Calculated properties

gaseous LiI, name: lithium iodide by binary-encounter-Bethe (BEB) theory on Hartree-Fock orbitals with an ωB97M-V threshold (remark: not checked against measurements) => total electron-impact ionization cross section at 70 eV 8.73 Å², total electron-impact ionization cross section at 100 eV 7.68 Å², total electron-impact ionization cross section at 200 eV 5.32 Å², total electron-impact ionization cross section at 500 eV 2.83 Å², total electron-impact ionization cross section at 1000 eV 1.65 Å²
gaseous MoMeF3, name: trifluoro(methyl)molybdenum by binary-encounter-Bethe (BEB) theory on Hartree-Fock orbitals with an ωB97M-V threshold (remark: not checked against measurements; Hartree-Fock's electronic state may differ from DFT's) => total electron-impact ionization cross section at 70 eV 9.24 Å², total electron-impact ionization cross section at 100 eV 9.65 Å², total electron-impact ionization cross section at 200 eV 8.52 Å², total electron-impact ionization cross section at 500 eV 5.47 Å², total electron-impact ionization cross section at 1000 eV 3.44 Å²
gaseous AlH, name: aluminium monohydride by binary-encounter-Bethe (BEB) theory on Hartree-Fock orbitals with an ωB97M-V threshold (remark: not checked against measurements) => total electron-impact ionization cross section at 70 eV 4.54 Å², total electron-impact ionization cross section at 100 eV 3.96 Å², total electron-impact ionization cross section at 200 eV 2.69 Å², total electron-impact ionization cross section at 500 eV 1.41 Å², total electron-impact ionization cross section at 1000 eV 0.815 Å²
gaseous SnCl2(NH3), name: amminedichlorotin by binary-encounter-Bethe (BEB) theory on Hartree-Fock orbitals with an ωB97M-V threshold (remark: not checked against measurements) => total electron-impact ionization cross section at 70 eV 13.4 Å², total electron-impact ionization cross section at 100 eV 12.7 Å², total electron-impact ionization cross section at 200 eV 9.66 Å², total electron-impact ionization cross section at 500 eV 5.48 Å², total electron-impact ionization cross section at 1000 eV 3.27 Å²